Computed values

zinc-blende Si0.5Ge0.5 by PBE -> lattice parameter a 5.613 Å, ρ 3.784 g/cc, average distance from each atom to its closest neighbor 2.430 Å
HfTiVN3 (C2) by PET-OMat-S (machine-learned potential) -> volume 10.2 A^3/atom
LaPd (Cmcm), constrained to the LaAu lattice by PBE -> DOS within ~0.2 eV of EF 0.825 states/eV per atom, mean Fermi velocity ⟨vF⟩ 4.498 10⁵ m/s
δ′-LiAl3 (Pm-3m), uniaxially strained by +1.5% along [111] by PBEsol (remark: without LO-TO splitting) -> highest phonon wavenumber at q = 0 (without LO–TO splitting) 376 cm-1